First-principles data

According to PBEsol, Si: silicon with 1 B and 1 F added, and 3 Si removed, in charge state −1, structure f6c192 has an energy change from the start of -0.12 eV.